Computed values

ordered Mg0.5Hg0.5Se in Pmn2_1, temperature: 600, bands: hse06, carriers: electrons, doping: 19; perturbation theory (r²SCAN); ε_∞ (AMSET input): 6.7
AgCuZnGeTe4 in I-4; r²SCAN; bulk elastic modulus: 50 GPa
SnCaSr in Pnma; G₀W₀@r²SCAN; p-type Fermi surface complexity factor N_v*K* from G0W0: 2.1; G0W0 hole effective mass along the lightest direction: 0.20 m0; m_h* (G0W0, heaviest direction): 1.63 m0; assured hole complexity factor (G0W0): 2.1; assured valence-band density of states effective mass in the G0W0 approximation: 0.79 m0
ScTaN2 in P63/mmc, (20-21) surface; r²SCAN; E_surf: 2.5 J/m²